amorphous HfO2 film surface with an areal OH density of 6.7/nm², reaction [C4H10O3P]H* + HfI4 → [C4H10O3P]HfI3* + HI at a full inhibitor layer of butylphosphonic acid (bound by BuPO3H2 + OH* → PC4H10O3* + H2O; 3.3 per nm²), 1.19 nm² periodic slab model by r2SCAN+rVV10 (remark: one patch of a glass that a learned potential made) => q_Bader of the reacting H atom at the transition state 0.26 e, q_Bader of the reacting O atom at the transition state -1.46 e, q_Bader of the reacting Hf atom at the transition state 2.37 e, q_Bader of the reacting I atom at the transition state -0.28 e
methylated amorphous SiO2 with 2.8 × 10¹⁴ Si-CH3/cm² and 1.4 × 10¹⁴ OH/cm² (SiOCH model), reaction O-H* + MoOF4 → O-MoF4(OH)*, 1.45 nm² periodic slab model by r2SCAN+rVV10 (remark: an unconfirmed saddle; one patch of a glass that a learned potential made; the slab may have a lower form) => q_Bader of the reacting H atom at the transition state 0.65 e, q_Bader of the reacting Mo atom at the transition state 3.07 e